Computed values

formula; system; method; remark; result
bare Pt(111) surface; Si atom (bonded to 3 C and Cl) of intact adsorbed SiMe3Cl, surface concentration Γ = 0.94 nm⁻²; PBEsol ΔSCF on r2SCAN+rVV10 geometries; "its lab check passed, but had no case like this; at best metastable, as a reacted form is lower"; Si 2p3/2 core-level binding energy (CLBE, Fermi-level reference, aligned to one measured peak) 100.57 eV
Ru(0001) with one fcc-bound H atom per top-layer Ru atom; Si atom (bonded to 2 H and 2 N, and to 2 Ru of the surface) of intact adsorbed SiH2(NHtBu)2, surface concentration Γ = 0.63 nm⁻²; PBEsol ΔSCF on r2SCAN+rVV10 geometries; "its lab check passed, but had no case like this; at best metastable, as a reacted form is lower"; Si 2p3/2 core-level binding energy (CLBE, Fermi-level reference, aligned to one measured peak) 100.68 eV
bare (001) surface of monoclinic HfO2; "Si atom (in H7NSi3; bonded to 2 H and N, and to O of the surface; one of 2 alike) of reacted trisilylamine (split into H8NSi3 (on Hf and O) and H (on Hf)), surface concentration Γ = 0.95 nm⁻²"; r2SCAN ΔSCF on r2SCAN+rVV10 geometries; "its lab check passed, but had no case like this; the surface is metastable, as it has a lower form; other products may be lower"; Si 2p3/2 binding energy (referenced to the vacuum level of the adsorbate-free surface, calibrated to one measured line) 106.95 eV
amorphous Al2O3 bearing 7.2 OH groups per square nanometer; Si atom (bonded to 4 O) of intact adsorbed Si(OEt)4, surface concentration Γ = 0.45 nm⁻²; r2SCAN ΔSCF on r2SCAN+rVV10 geometries; "its lab check passed, but had no case like this; one small patch, and a learned potential made the glass; the surface is metastable, as it has a lower form"; Si 2p3/2 binding energy (referenced to the vacuum level of the adsorbate-free surface, calibrated to one measured line) 108.30 eV
OH-terminated m-ZrO2(-111) (4.5 bridging OH nm⁻²); "Si atom (in C4H13N2Si; bonded to H and 2 N, and to O of the surface) of the adsorbed product of the step O-H* + SiH(NMe2)3 → O-SiH(NMe2)2* + HNMe2, surface concentration Γ = 0.75 nm⁻²"; r2SCAN ΔSCF on r2SCAN+rVV10 geometries; "its lab check passed, but had no case like this; the product may have lower forms"; Si 2p3/2 binding energy (referenced to the vacuum level of the adsorbate-free surface, calibrated to one measured line) 106.02 eV
Si(100)(2×1) with 0.5 ML OH and 0.5 ML H paired on each dimer, with OH confined to one side of the row; "surface Si atom (bonded to 3 Si, and to O of the adsorbate; 1.6 Å below the adsorbate-free surface's top heavy atom) beside reacted Ti(OMe)4 (turned into C4H13O5Ti (with OH from the slab, on Si)), surface concentration Γ = 0.85 nm⁻²"; PBEsol ΔSCF on r2SCAN+rVV10 geometries; "its lab check passed, but had no case like this; the surface is metastable, as it has a lower form; other products may be lower"; "Si 2p3/2 binding energy (referenced to the vacuum level of the adsorbate-free surface, calibrated to one measured line) 104.69 eV; Si 2p3/2 relative binding energy (substrate line set to zero) 0.98 eV"
bare CoSi2(111), ending in a Si-Co-Si trilayer; "surface Si atom (bonded to 3 Co and 3 Si, and to Cl of the adsorbate; level with the adsorbate-free surface's top heavy atom; one of 2 alike) beside intact adsorbed AlMeCl2, coverage 0.91 per nm²"; RPBE ΔSCF on r2SCAN+rVV10 geometries; "its lab check passed, but had no case like this; at best metastable, as a reacted form is lower"; "Si 2p3/2 core-level binding energy (CLBE, Fermi-level reference, aligned to one measured peak) 99.65 eV; Si 2p3/2 relative binding energy (substrate line set to zero) 0.15 eV"
pristine (0001) facet of β-phase Si3N4; "surface Si atom (bonded to 3 N, and to N of the adsorbate; 0.3 Å below the adsorbate-free surface's top heavy atom; one of 3 alike) beside intact adsorbed ZrCp(NMe2)3, surface concentration Γ = 0.67 nm⁻²"; PBEsol ΔSCF on r2SCAN+rVV10 geometries; "its lab check passed, but had no case like this; the surface is metastable, as it has a lower form; partly dissociated, with a bond stretched by over 18%"; "Si 2p3/2 binding energy (referenced to the vacuum level of the adsorbate-free surface, calibrated to one measured line) 106.94 eV; Si 2p3/2 relative binding energy (substrate line set to zero) 0.21 eV"